Crystal  Symmetry  Functional  Remark  Enthalpy of mixing ΔH<sub>mix</sub> from the Cmc21 end members Mg<sub>2</sub>GeO<sub>4</sub> and Zn<sub>2</sub>GeO<sub>4</sub> [meV/atom]
ZnMgGeO<sub>4</sub>  Cmc2<sub>1</sub>  HSE06  doubtful: it includes the strain energy of another functional's geometry  -0.854